Simulation summary

compound & symmetry & method & average of the 9 shortest interatomic distances from the Hf site [Å] \\
\hline
HfTaIr$_2$ & Pm & r2SCAN meta-GGA & 2.828 \\